First-principles data

Q: What does r2SCAN give for Tl substituting for Al (Tl_Al) in SrRhAl₄Si₂ (space group P4/mmm, #123) (1 out of 16)?
A: The electronic density of states near the Fermi level (within about 0.4 eV) is 0.229 states/eV per atom.